Simulation summary

Na2TeF6 (space group P-31m) / RPA@r²SCAN / ΔHf -2.5 eV per atom